When CaLiAs (space group P-6m2, no. 187) is calculated with r²SCAN, the hole conductivity effective mass (directional harmonic mean) is 0.743 m_e.

When Li2PdBr6 (space group R-3, no. 148) is calculated with LDA (VWN), the hole conductivity effective mass (directional harmonic mean) is 0.922 m_e.

We ran LAK on Pb3Ge5Se2Te6 (space group Cm, no. 8) (uniaxial strain ε = -0.5% along [100]) (remark: doubtful) and found that its hole conductivity effective mass (directional harmonic mean) is 0.286 m_e.

When HfSiGe2O8 (space group C2/m, no. 12) is calculated with r²SCAN, the hole conductivity effective mass (directional harmonic mean) is 1.570 m_e, the modulus of rigidity (Hill average) is 145.1 GPa, the isotropic Young's modulus in the Voigt–Reuss–Hill (VRH) scheme is 366.1 GPa, the Hill-averaged Poisson ratio is 0.261 and the longitudinal wave velocity of the polycrystalline aggregate is 8.075 km/s.

When Ba2ScBiO6 (space group R-3, no. 148) (lattice parameters set to Pb2ScBiO6 values) is calculated with TPSS (remark: doubtful), the hole conductivity effective mass (directional harmonic mean) is 2.243 m_e.

When C8H6I4 (space group P-1, no. 2) is calculated with rVV10, the hole conductivity effective mass (directional harmonic mean) is 1.106 m_e, the modulus of rigidity (Hill average) is 5.35 GPa, the isotropic Young's modulus in the Voigt–Reuss–Hill (VRH) scheme is 14.28 GPa and the Hill-averaged Poisson ratio is 0.333.

When Sn2Ta2O7 (space group C2/m, no. 12) (under biaxial strain of +2% in the (001) plane) is calculated with r²SCAN, the hole conductivity effective mass (directional harmonic mean) is 0.957 m_e, the E_strain is 4.715 meV per atom and the average in-plane normal stress (+ tensile, − compressive) is 2.830 GPa.

When RbCrSe2O8 (space group P-3, no. 147) (lattice parameters set to RbCrS2O8 values) is calculated with HSE (remark: doubtful), the hole conductivity effective mass (directional harmonic mean) is 5.938 m_e.